According to DFT (r2SCAN), RhWNb14 (Cmmm) has a plasma frequency of 5.81 eV, a rms Fermi velocity of 4.88 ×10⁵ m/s, a resistivity times mean free path of 7.60 ×10⁻¹⁶ Ω m², a lowest plasma frequency of 4.94 eV, a highest plasma frequency of 6.94 eV and a resistivity times mean free path along best axis of 5.35 ×10⁻¹⁶ Ω m².